DFT results

## tetragonal Ba₃Lu₂O₇ (I4/mmm, tetragonal)
HSE06 results
incompressibility: 98 GPa

## ScAgAl (P-6m2)
HSE06 results
incompressibility: 88 GPa

## hexagonal Sc₃AuGa₃Si₂ (P-62m, hexagonal)
PBEsol results
incompressibility: 102 GPa

## Ta2Zr2VN5 (P-6m2)
PBEsol results
incompressibility: 298 GPa

## tetragonal Zn₅SSe₄ (I-4m2, tetragonal)
PET-MAD-S 1.6 (machine-learned potential) results
incompressibility: 63 GPa

## TiMoS4 (R3m)
HSE06+D3(BJ) results
incompressibility: 64 GPa

## La2HfZn3In6 (C2/m)
PBEsol results
incompressibility: 69 GPa

## orthorhombic FePt₅ (Cmmm, orthorhombic)
EAM (force field) results
incompressibility: 282 GPa

## Hf3NbN4 (P-6m2)
MACE-MPA-0 (machine-learned potential) results
incompressibility: 290 GPa

## orthorhombic YNi₄Sn (Cmmm, orthorhombic)
PET-OMat-S (machine-learned potential) results
incompressibility: 132 GPa

## trigonal Cd₂ZnS₂Te (P3m1, trigonal)
HSE06 results
incompressibility: 52 GPa

## rhombohedral Al₅N₂P₃ (R3m, rhombohedral)
HSE03 results
incompressibility: 112 GPa

## monoclinic ZrSnS₃Se (C2/m, monoclinic)
PBEsol results
incompressibility: 37 GPa

## ZrMoW4 (F-43m)
PBEsol results
incompressibility: 250 GPa

## monoclinic InGaB₃P₅ (Cm, monoclinic)
MACE-MPA-0 (machine-learned potential) results
incompressibility: 94 GPa

## orthorhombic Nb₂PdPt₅ (C222, orthorhombic)
PET-MAD-S 1.6 (machine-learned potential) results
incompressibility: 209 GPa

## CsRbAu2H6 (I-4m2)
optPBE-vdW results
incompressibility: 14 GPa

## trigonal CsYCdI₆ (P312, trigonal)
PBEsol results
incompressibility: 10 GPa

## rhombohedral Na₄BaP₂ (R-3m, rhombohedral)
PBEsol results
incompressibility: 31 GPa

## rhombohedral CaIrGaAl (R3m, rhombohedral)
PET-OMAD-S (machine-learned potential) results
incompressibility: 63 GPa

## MgTiIrGa (F-43m)
PET-OMAD-S (machine-learned potential) results
incompressibility: 150 GPa

## cubic TiNi₂ (Fd-3m, cubic)
HSE06 results
incompressibility: 202 GPa

## orthorhombic ZrPtSi (Pnma, orthorhombic)
PET-OMAD-S (machine-learned potential) results
incompressibility: 178 GPa

## hexagonal YPd₃Al₂ (P6/mmm, hexagonal)
PET-OMat-S (machine-learned potential) results
incompressibility: 117 GPa

## orthorhombic SrZn₂O₃ (Immm, orthorhombic)
PBEsol results
incompressibility: 131 GPa

## rhombohedral TaInO₂ (R-3m, rhombohedral)
PBEsol results
incompressibility: 63 GPa

## LaScMo10 (I4/mmm)
PBEsol results
incompressibility: 178 GPa

## ScInS2 (P63/mmc)
PBEsol+D3(BJ)-ATM results
incompressibility: 58 GPa

## monoclinic BaSr₄N₂Te₂ (C2/m, monoclinic)
HSE06 results
incompressibility: 31 GPa

## monoclinic Co₃RhAs₄ (Pm, monoclinic)
PET-OMat-S (machine-learned potential) results
incompressibility: 153 GPa

## rhombohedral Rb₄MgP₂ (R-3m, rhombohedral)
PBEsol results
incompressibility: 15 GPa

## rhombohedral In₆TeS₁₂ (R-3, rhombohedral)
r2SCAN results
remark: doubtful: it relaxed to a cell whose proportions differ from the given one's by over 8%
incompressibility: 26 GPa